| Compound | Case | Functional | Remark | net charge on C from ground-state IAO population analysis [e] |
|---|---|---|---|---|
| SiO2 on the polar faces of 4H-SiC | added C atom (bonded to 4 C at 1.61 to 1.69 Å; 5.8 Å into the 4H-SiC from the interface at the Si face (0001) of 4H-SiC) at C on Si's site (charge 0; 5.8 Å into the 4H-SiC from the interface at the Si face (0001) of 4H-SiC) in a stack | hybrid DFT (HSE06) | one small model of the interface | 0.09 |